Simulation summary

Crystal & Space group & Case & Theory & Result \\
\hline
HfNbCr$_{2}$Al$_{2}$C$_{2}$ & P3m1, #156 & - & LDA & crystallographic density D$_{x}$ 7.398 g/cm^3; mean nearest-neighbor separation 2.185 Å; a 2.989 Å; unit-cell parameter c 13.16 Å; average distance from the Hf site to its 3 nearest neighbors 2.200 Å \\
MnFeTe$_{2}$ & P$\bar{3}$m1, #164 & -0.5% (0001) biaxial strain & PBEsol & average volume per atom 18.6 Å³ per atom \\
ordered W$_{0.75}$Mo$_{0.25}$S$_{2}$ & P$\bar{6}$m2, #187 & -3% (0001) biaxial strain & GFN1-xTB (tight binding) & average volume per atom 16.3 Å³ per atom \\
Zr$_{2}$WVO$_{8}$ & Cmmm, #65 & biaxially strained by -1.5% in the (001) plane, cell otherwise fixed & r2SCAN & D(E) averaged from about 0.4 eV below to about 0.4 eV above E$_{F}$ 0.311 states/eV per atom; DOS spin polarization near E$_{F}$ 71.50 %; largest on-site spin moment 1.857 Bohr magnetons; strain energy 7.775 meV per atom; mean biaxial stress (tension positive) -6.985 GPa \\